crystal	symmetry	system	experiment	functional	remark	result
Tl2ZrBr6	C2/m	(001) surface, 12.2 Å film	-	GGA-PBEsol	-	ionization energy 6.48 eV
Ta2Nb4As3P3	C2	neutral As antisite on the Nb site (As_Nb) (site 3 of 3), supercell of 36 atoms	-	r2SCAN+rVV10	doubtful: the moment doesn't fit the electron count, so bands are partly filled on this k-mesh	computed gap between filled and empty levels 0.000 eV
zinc diphosphide (100) surface	Pna21	9.2 Å thick film	-	WC	-	ionization energy 4.95 eV
LaZrAs (100) surface	P4/nmm	10.4 Å thick film	-	r²SCAN	-	work function 3.17 eV
Cu4Ni	I4/m	-	-	HSE06	-	density of states within about 0.4 eV of the Fermi level 0.296 states/eV per atom
MgHf3N4	Pm-3m	-	-	HSE06	-	density of states within about 0.4 eV of the Fermi level 0.145 states/eV per atom
TaSiGe	P3112	-	-	GGA-PBEsol	-	density of states within about 0.4 eV of the Fermi level 0.309 states/eV per atom; shear modulus (Hill average) 132.2 GPa; Young's modulus (Hill average) 318.8 GPa; energy of mixing from TaSi2 and TaGe2 in the P6422 structure 22.91 meV/atom; Poisson's ratio (Hill average) 0.206; longitudinal speed of sound in a polycrystal 5.870 km/s
HfNb2N	P4/nmm	-	-	PET-MAD-S 1.6 (machine-learned potential)	-	volume 15.0 Å³/atom
MoRh4Pt4	I4/mmm	-	-	HSE06	doubtful: it includes the strain energy of another functional's geometry	energy of formation -0.22 eV/atom
VCr2Mn3	P4/mmm	-	-	TM	-	density of states within about 0.2 eV of the Fermi level 1.297 states/eV per atom
hexagonal GST-147	P-3m1	Ag incorporated on the Sb sublattice (Ag_Sb) (site 2 of 2), site fraction 1/12	GeSb4Te7 (amorphous): optical gap = 0.5 eV (film, optical transmission)	LDA	-	computed widest gap near the Fermi level 0.366 eV; computed gap between filled and empty levels 0.000 eV
Pd6BBi2	Fm-3m	-	-	vdW-DF	doubtful	density of states within about 0.2 eV of the Fermi level 0.432 states/eV per atom